## AuSbTe2 (#65)
PBEsol results
lattice constant a: 5.912 Å
lattice constant b: 8.378 Å
lattice constant c: 4.217 Å
density: 9.124 g/cm³
mean distance to the nearest neighbour: 2.886 Å

## BaPb (#194)
r2SCAN results
volume: 45.8 Å³ per atom

## MnCo2 (#227), lattice parameters set to TiCo2 values
SCAN results
density of states within about 0.2 eV of the Fermi level: 0.870 states/eV per atom
spin polarisation near the Fermi level: -67.80 %
largest spin moment on one atom: 3.733 μB

## InGaNSb (P3m1), on the lattice of InAlNSb
LAK results
remark: doubtful: the k-mesh, or the interpolation on it, may be too coarse
density of states within about 0.2 eV of the Fermi level: 0.250 states/eV per atom

## Hf2FePtSb2 (#122), +1.2% equibiaxial strain in (001)
r²SCAN+rVV10 results
remark: doubtful
hole mass (harmonic mean over directions): 0.412 m_e

## Cs2UO4 (Cmmm), +2% uniaxial strain along [100]
DD-r²SCANH results
calculated smallest direct gap: 5.987 eV

## GeSnC (#119)
PBEsol results
volume: 18.4 Å³ per atom

## KTlCdSnSe4 (#23)
PBEsol results
remark: doubtful
hole mass (harmonic mean over directions): 1.100 m_e

## Y3Co7Pt2 (#166)
PBEsol results
density of states within about 0.4 eV of the Fermi level: 1.209 states/eV per atom
spin polarisation near the Fermi level: -53.98 %
largest spin moment on one atom: 1.336 μB

## Y3SnN (#221)
LDA results
remark: doubtful
density of states within about 0.2 eV of the Fermi level: 0.548 states/eV per atom

## Al5Sb3Se3 (#25), under uniaxial strain of +0.8% in the [010] direction
r2SCAN results
mean electron mass: 0.25 electron masses

## BaSnO3 (#148)
r2SCAN results
calculated smallest direct gap: 3.814 eV
experimental value: BaSnO3 (cubic perovskite, Pm-3m): smallest direct gap = 3.5 eV (approximate)

## Cu3SbTe4 (P-43m)
SCAN results
remark: doubtful: it includes the strain energy of another functional's geometry
energy of formation: -0.06 eV per atom

## Sc4S3 (#65)
r2SCAN results
lattice constant a: 7.240 Å
lattice constant b: 10.21 Å
lattice constant c: 3.642 Å
density: 3.404 g/cm³
mean distance to the nearest neighbour: 2.553 Å
shortest distance from S to its first shell of neighbours: 2.551 Å

## In4Al3NP6 (#160)
PBEsol results
energy of formation: -0.26 eV per atom

## PdGe3 (#59)
PBEsol results
volume: 17.2 Å³ per atom